Simulation summary

Al2 O3 [Pna21, no. 33], calculated at 600 K by DFT (r2SCAN) → phonon thermal conductivity (κ_ph) 4.9 W/mK, κ_lat without phonon-isotope scattering 5.0 W/mK, phonon thermal conductivity for a grain size of 100 nm 4.4 W/mK, phonon thermal diffusivity D_ph 1.2 mm²/s, ρc_v 4.05 MJ/(m³ K), heat-capacity-weighted mean anharmonic linewidth relative to frequency (%) 2.9
chalcopyrite CuBSe2 [I-42d], electrons by HSE06 with spin–orbit coupling → highest power factor normalised by the relaxation time at 300 K 10 ×10¹⁰ W/(m K² s), highest power factor normalised by the relaxation time at 600 K 31 ×10¹⁰ W/(m K² s), highest power factor normalised by the relaxation time at 900 K 58 ×10¹⁰ W/(m K² s)